Calculated properties

Q: What does PBEsol give for ordered Ge0.25Si0.75 (#8) (+1.5% uniaxial strain along [100])?
A: The theoretical band gap is 0.35 eV.

Q: What does PBEsol give for ScGa3O6 (Cm) (+3% biaxial strain in the (001) plane)?
A: The theoretical band gap is 2.56 eV.